DFT results

PBEsol predicts that Ti2Cr2CN3 (Cmm2) (2 + 2 superlattice) has a magnetic moment of 0.46 μB/atom.

r²SCAN+rVV10 gives a sheet of MnBi2Te4 a magnetic moment of 0.71 μB/atom.